[r²SCAN+rVV10] EtOH adsorbed on bare Ge(111), with adatoms and rest atoms (2×2), molecular adsorption, coverage 0.60 nm⁻²: shortest nonbonded distance from O of the adsorbed species to Ge of the substrate surface = 2.61 angstrom, largest adsorption-induced change in O-H bond length = 0.013 angstrom, largest adsorption-induced change in C-O bond length = 0.010 angstrom